DFT results

We ran PBEsol (partly with r2SCAN force constants) + T-matrix and Boltzmann transport on P_{Si} in beta-trisilicon tetranitride (space group P63/m) (charge state -3, off-site P (interstitial–vacancy-like), free-carrier scattering neglected, defect concentration 1×10²⁰ cm⁻³) (remark: the same calculation in r2SCAN missed its lab check on dopants that give free carriers; the defect's scattering is probably a little low; this method makes the pure crystal's conductivity far too high) and found that its average inverse relaxation time for phonon-defect scattering at 2 THz (force-constant change ΔK only) is 1.2 ns⁻¹, its average inverse relaxation time for phonon-defect scattering at 3 THz (force-constant change ΔK only) is 11 ns⁻¹, its average inverse relaxation time for phonon-defect scattering at 4 THz (force-constant change ΔK only) is 40 ns⁻¹, its average inverse relaxation time for phonon-defect scattering at 6 THz (force-constant change ΔK only) is 220 ns⁻¹, its average inverse relaxation time for phonon-defect scattering at 8 THz (force-constant change ΔK only) is 220 ns⁻¹ and its average inverse relaxation time for phonon-defect scattering at 12 THz (force-constant change ΔK only) is 200 ns⁻¹.
When Ta_{C} in 4H-carborundum (4H polytype, Ta displaced from the quasi-cubic C site into a vacancy-interstitial-like configuration, q = +3, defect density 1e20 cm^-3, without phonon-carrier scattering) is calculated with r2SCAN + T-matrix and Boltzmann transport (remark: this method missed its lab check on dopants that give free carriers; the defect's scattering is probably a little low), the average inverse relaxation time for phonon-defect scattering at 2 THz (force-constant change ΔK only) is 0.53 ns⁻¹, the average inverse relaxation time for phonon-defect scattering at 3 THz (force-constant change ΔK only) is 3.2 ns⁻¹, the average inverse relaxation time for phonon-defect scattering at 4 THz (force-constant change ΔK only) is 15 ns⁻¹, the average inverse relaxation time for phonon-defect scattering at 6 THz (force-constant change ΔK only) is 300 ns⁻¹, the average inverse relaxation time for phonon-defect scattering at 8 THz (force-constant change ΔK only) is 200 ns⁻¹ and the average inverse relaxation time for phonon-defect scattering at 12 THz (force-constant change ΔK only) is 230 ns⁻¹.
When K_{Ga} in monoclinic gallium sesquioxide (octahedral Ga site, -2 charge state, free-carrier scattering neglected, defect concentration 1×10²⁰ cm⁻³) is calculated with r2SCAN + T-matrix and Boltzmann transport (remark: this method missed its lab check on dopants that give free carriers; the defect's scattering is probably a little low), the average inverse relaxation time for phonon-defect scattering at 1.5 THz (force-constant change ΔK only) is 6.0 ns⁻¹, the average inverse relaxation time for phonon-defect scattering at 2 THz (force-constant change ΔK only) is 56 ns⁻¹, the average inverse relaxation time for phonon-defect scattering at 3 THz (force-constant change ΔK only) is 100 ns⁻¹, the average inverse relaxation time for phonon-defect scattering at 4 THz (force-constant change ΔK only) is 120 ns⁻¹ and the average inverse relaxation time for phonon-defect scattering at 6 THz (force-constant change ΔK only) is 95 ns⁻¹.
When Mn_{i} in alpha-aluminum(III) oxide (space group R-3c) (1 × 10^20 defects per cm^3, each with charge +3 and 2 unpaired electrons, no phonon scattering by free carriers) is calculated with HSE06 (partly with r2SCAN force constants) + T-matrix and Boltzmann transport (remark: the same calculation in r2SCAN missed its lab check on dopants that give free carriers; the defect's scattering is probably a little low; leaves out scattering by the defect's spin or reorientation), the average inverse relaxation time for phonon-defect scattering at 2 THz (force-constant change ΔK only) is 2.3 ns⁻¹, the average inverse relaxation time for phonon-defect scattering at 3 THz (force-constant change ΔK only) is 12 ns⁻¹, the average inverse relaxation time for phonon-defect scattering at 4 THz (force-constant change ΔK only) is 39 ns⁻¹, the average inverse relaxation time for phonon-defect scattering at 6 THz (force-constant change ΔK only) is 230 ns⁻¹, the average inverse relaxation time for phonon-defect scattering at 8 THz (force-constant change ΔK only) is 230 ns⁻¹ and the average inverse relaxation time for phonon-defect scattering at 12 THz (force-constant change ΔK only) is 240 ns⁻¹.
When Fe_{In} in ZnInGaO4 (IGZO) (space group R3m) (modeled as ordered, net defect charge +1 e, 2S = 4, defects at 1 × 10²⁶ m⁻³, scattering by free carriers omitted) is calculated with PBEsol (partly with r2SCAN force constants) + T-matrix and Boltzmann transport (remark: the same calculation in r2SCAN missed its lab check on dopants that give free carriers; the defect's scattering is probably a little low; leaves out scattering by the defect's spin or reorientation; the change in the bonds probably reaches beyond the atoms calculated; the real, disordered material conducts heat much less well), the average inverse relaxation time for phonon-defect scattering at 0.5 THz (force-constant change ΔK only) is 0.098 ns⁻¹, the average inverse relaxation time for phonon-defect scattering at 1 THz (force-constant change ΔK only) is 1.8 ns⁻¹, the average inverse relaxation time for phonon-defect scattering at 1.5 THz (force-constant change ΔK only) is 12 ns⁻¹, the average inverse relaxation time for phonon-defect scattering at 2 THz (force-constant change ΔK only) is 68 ns⁻¹, the average inverse relaxation time for phonon-defect scattering at 3 THz (force-constant change ΔK only) is 48 ns⁻¹ and the average inverse relaxation time for phonon-defect scattering at 4 THz (force-constant change ΔK only) is 73 ns⁻¹.
When interstitial Mg in BN (space group F-43m) (neutral, 1e20 defects/cm³) is calculated with HSE06 (partly with r2SCAN force constants) + T-matrix and Boltzmann transport (remark: the same calculation in r2SCAN missed its lab check; from a small supercell, whose images affect the defect strongly), the average inverse relaxation time for phonon-defect scattering at 3 THz (force-constant change ΔK only) is 1.2 ns⁻¹, the average inverse relaxation time for phonon-defect scattering at 4 THz (force-constant change ΔK only) is 4.4 ns⁻¹, the average inverse relaxation time for phonon-defect scattering at 6 THz (force-constant change ΔK only) is 32 ns⁻¹, the average inverse relaxation time for phonon-defect scattering at 8 THz (force-constant change ΔK only) is 160 ns⁻¹, the average inverse relaxation time for phonon-defect scattering at 12 THz (force-constant change ΔK only) is 260 ns⁻¹ and the average inverse relaxation time for phonon-defect scattering at 16 THz (force-constant change ΔK only) is 240 ns⁻¹.
We ran r2SCAN + T-matrix and Boltzmann transport on C_{i} in zinc blende boron monophosphide (space group F-43m) (1 × 10²⁰ neutral defects per cubic centimeter) (remark: this method missed its lab check) and found that its average inverse relaxation time for phonon-defect scattering at 1.5 THz (force-constant change ΔK only) is 0.43 ns⁻¹, its average inverse relaxation time for phonon-defect scattering at 2 THz (force-constant change ΔK only) is 1.5 ns⁻¹, its average inverse relaxation time for phonon-defect scattering at 3 THz (force-constant change ΔK only) is 12 ns⁻¹, its average inverse relaxation time for phonon-defect scattering at 4 THz (force-constant change ΔK only) is 78 ns⁻¹, its average inverse relaxation time for phonon-defect scattering at 6 THz (force-constant change ΔK only) is 180 ns⁻¹ and its average inverse relaxation time for phonon-defect scattering at 8 THz (force-constant change ΔK only) is 110 ns⁻¹.